{"formula": "orthorhombic Sr4Mn3O10", "sg": "#64", "case": "(001) surface plane", "xc": "r²SCAN+U", "E_surf [J/m2]": 1.00}
{"formula": "BeAl2Se4", "sg": "Fd-3m", "case": "(111) surface", "xc": "r2SCAN", "E_surf [J/m2]": 0.30}